DFT results

Task: estimate the MACE-MPA-0 (machine-learned potential) result for PbSrSc4O8 (P-31m).
Answer: lowest optical phonon at the zone centre (negative if imaginary) -126.3 cm⁻¹

Task: estimate the DFT-r2SCAN result for SnIn2Se2Te2 (I-4m2).
Answer: lattice constant a 6.092 Å, lattice constant c 11.03 Å, density 6.177 g/cm³ and mean distance to the nearest neighbour 2.787 Å

Q: What does DFT-PBEsol give for CaNb2O6 (C2/m)?
A: The static dielectric constant is 15.9.
When CaNb2O6 (Pbcn) is measured, the static permittivity is 22.8 (298 K, component 11, at 5-500 kHz).

Q: What does PBEsol+SOC give for DyRu2Si2 (I4/mmm)?
A: The magnetic moment is 0.94 μB/atom.